Calculated properties

PBEsol on r2SCAN+rVV10 geometries gives a ferroelectric Pca2_1 HfO2(001) film sandwiched between W(110) electrodes under short-circuit conditions (8 cation planes thick, bcc W strained to fit the film, abrupt single-domain model, polarization counted from cubic fluorite, with 1/2 N added for each outermost cation at its top interface, polarized away from the top interface) (remark: not checked against measurements; includes any change in the interface's reconstruction) an energy change from the stoichiometric interface (relative to N2 at 0 K, uncorrected) of -2.15 eV per N added.

spin-polarized r2SCAN+rVV10 on geometries relaxed without spin gives a shorted capacitor of polar (Pca21) Hf0.5Zr0.5O2 (001) between O-ended RuO2(100) electrodes (8 cation planes thick, ordered alloy, rutile RuO2 strained to fit the film, abrupt single-domain model, polarization counted from cubic fluorite, with 1/2 N added for each outermost cation at its top interface, polarized away from the top interface) (remark: not checked against measurements; an energy is sensitive to spin; the reference film became distorted at an interface; includes any change in the interface's reconstruction) an energy change from the stoichiometric interface (relative to N2 at 0 K, uncorrected) of 2.39 eV per N added.

LDA on r2SCAN+rVV10 geometries gives a short-circuited Rh(111)/Hf0.5Zr0.5O2(111)/Rh(111) capacitor with the film in the ferroelectric Pca2_1 phase (6 cation planes thick, ordered alloy, fcc Rh strained to fit the film, abrupt single-domain model, polarization counted from cubic fluorite, with 1/2 N added for each outermost cation at its top interface, polarized away from the top interface) (remark: not checked against measurements; includes any change in the interface's reconstruction) an energy change from the stoichiometric interface (relative to N2 at 0 K, uncorrected) of -0.28 eV per N added.